DFT (r2SCAN) gives HgNi2S3 (space group P-3m1) a colour parameter L* of 75, a redness (a*) of 2, a b* of -5 and a C* of 5.
DFT (r2SCAN) predicts that La₃Y₂Pd₂ (space group C2/m, no. 12) has a mean atomic volume of 29.8 Å^3/atom.